| Formula | System | Theory | Remark | Result |
|---|---|---|---|---|
| an O vacancy near the interface of orthorhombic HfO2(100) on amorphous Al2O3 | 2.8 Å into the orthorhombic HfO2 from interface 2, at a site bonded to 4 Hf | HSE | one site in one model; this method missed its lab check | effective correlation energy U (charge 0) 1.64 eV; effective correlation energy U (charge -1) 0.24 eV |
| O vacancy defect near the interface of an amorphous SiO<sub>2</sub> film with a β-Ga<sub>2</sub>O<sub>3</sub>(010) substrate | 4.3 Å into the amorphous SiO2 from interface 1, at a site bonded to 2 Si | r²SCAN | one site in one model; a nearby site is lower; a lower state of another sort isn't counted; not converged with the cell's size; the same calculation in HSE06 missed its lab check | effective correlation energy U (charge +1) -1.72 eV |
| O interstitial near the amorphous HfO<sub>2</sub>/amorphous In<sub>3</sub>GaZn<sub>2</sub>O<sub>8</sub> interface | 5.4 Å into the amorphous In3GaZn2O8 from interface 2, bonded to 2 O at charge +2, bonded to 2 In + 1 Zn at charge -2 | HSE | one site in one model; its depth differs with its charge; this method missed its lab check | effective correlation energy U (charge +1) -0.35 eV |
| near-interfacial oxygen vacancy in the Si<sub>4</sub>O<sub>5</sub>N<sub>2</sub>/Si(001) system | 4.8 Å into the amorphous Si4O5N2 from interface 2, at a site bonded to 2 Si | HISS | one site in one model; the carrier is trapped on other atoms nearby; its rebonding leaves an atom further out short of a bond; not converged with the cell's size; the same calculation in HSE06 missed its lab check | effective correlation energy U (charge +1) -0.78 eV |
| interstitial O near the interface of Al2SiO5 on GaN(0001) | 1.3 Å into the amorphous Al2SiO5 from interface 2, the N face, (000-1), of GaN against Al2SiO5, bonded to 2 Al + 1 Si at charge +2, bonded to 3 Al at charge -2 | HSE | one site in one model; the defect moves or rebonds away from this site; this method missed its lab check | effective correlation energy U (charge +1) 0.76 eV |
| N on O's site in amorphous In-Ga-Zn oxide (In:Ga:Zn = 1:4:1) | mean over 6 sites with 3 Ga around the replaced O | HSE | a learned potential made the glass; not checked against measurements, and a related check on crystals missed; a single hole may be bound too weakly | effective correlation energy U -0.38 eV |
| interstitial Si atom in the vicinity of the SiO<sub>2</sub>/Si<sub>3</sub>N<sub>4</sub> interface | 6.6 Å into the amorphous Si3N4 from interface 2, bonded to 4 N at charge +4, bonded to 1 H + 2 N + 1 Si at charge -2 | HISS | one site in one model; includes a wider rearrangement of the stack; the defect moves or rebonds away from this site; not converged with the cell's size; its depth differs with its charge; the same calculation in HSE06 missed its lab check | effective correlation energy U (charge -1) -0.52 eV |
| silicon vacancy close to the Si(001)/Si<sub>2</sub>N<sub>2</sub>O interface | 9.0 Å into the Si from interface 2, at a site bonded to 4 Si | r²SCAN | one site in one model; the defect moves or rebonds away from this site; the same calculation in HSE06 missed its lab check | effective correlation energy U (charge -2) 0.68 eV |
| O atom in an interstitial position near the boundary between orthorhombic Hf<sub>0.5</sub>Zr<sub>0.5</sub>O<sub>2</sub>(100) and amorphous SiO<sub>2</sub> | 1.2 Å into the amorphous SiO2 from interface 1, bonded to 1 O + 1 Si at charge +2, bonded to 1 Hf + 1 Si at charge -2 | TASK | one site in one model; includes a wider rearrangement of the stack; the defect moves or rebonds away from this site; its depth differs with its charge; the same calculation in HSE06 missed its lab check | effective correlation energy U (charge +1) 2.37 eV; effective correlation energy U (charge 0) 0.23 eV |
| vacant As site near the boundary between Al<sub>2</sub>O<sub>3</sub> and In<sub>0.5</sub>Ga<sub>0.5</sub>As(110) | 7.1 Å into the In0.5Ga0.5As from interface 1, the upper (110) face of In0.5Ga0.5As against Al2O3, at a site bonded to 2 Ga + 2 In | r²SCAN | one site in one model; includes a wider rearrangement of the stack; the same calculation in HSE06 missed its lab check | effective correlation energy U (charge -1) 0.59 eV; effective correlation energy U (charge -2) -0.06 eV |
| an O vacancy near the interface of SiO2 on the polar faces of Al0.25Ga0.75N | 3.6 Å into the amorphous SiO2 from interface 1, the metal face, (0001), of Al0.25Ga0.75N against SiO2, at a site bonded to 2 Si | TASK | one site in one model; the same calculation in HSE06 missed its lab check | effective correlation energy U (charge +1) 0.11 eV |
| Hf on Si's site near the interface of HfO2 on Si(001) | 2.7 Å into the Si from interface 2, the lower (001) face of Si against HfO2, at a site bonded to 4 Si | HISS | one site in one model; not converged with the cell's size | effective correlation energy U (charge 0) 1.60 eV |
| interstitial H near the interface of HfO2/SiO2 on Si(110) | 1.8 Å into the amorphous SiO2 from interface 1, the upper (110) face of Si against SiO2, bonded to 1 O at charge +1, bonded to 1 Hf + 1 Si at charge -1 | r²SCAN | one site in one model; the H stays a proton, with its electrons on the stack's own atoms; its depth differs with its charge; the same calculation in HSE06 missed its lab check | effective correlation energy U (charge 0) -1.08 eV |
| In_Hf near the a-HfO<sub>2</sub>/a-InGaZnO<sub>4</sub> interface | 0.4 Å into the amorphous HfO2 from interface 1, at a site bonded to 6 O | r²SCAN | one site in one model; includes a wider rearrangement of the stack; involves a charge at which the stack's own anions bond to each other; not converged with the cell's size; the same calculation in HSE06 missed its lab check | effective correlation energy U (charge 0) -0.27 eV |
| substitutional nitrogen impurity (N_O) in an amorphous oxide of Ga and Zn in the atomic ratio 1:1 | at an O site originally bonded to Ga at 1.85 Å, Ga at 1.86 Å, Ga at 1.87 Å | HSE06 (relaxed in HSE06) | a learned potential made the glass; not checked against measurements, and a related check on crystals missed; one site in one model | effective correlation energy U 0.18 eV |
| Si_C substitutional defect near the nitrided SiO<sub>2</sub>/4H-SiC(11-20) interface | 2.1 Å into the 4H-SiC from interface 2, at a site bonded to 4 Si | HSE | one site in one model; this method missed its lab check | effective correlation energy U (charge +1) 0.28 eV |